First-principles data

Task: estimate the HSE06 result for a near-interface C dangling bond with three Si back-bonds at SiO₂ on both polar faces of 4H-SiC, in model 4 (0.9 Å into the 4H-SiC from interface 2, the C face, (000-1), of 4H-SiC against SiO2) (remark: one site in one model; shallow levels aren't counted).
Answer: stable charge state at the VBM of 4H-SiC 0.00 e and stable charge state at the CBM of 4H-SiC -1 e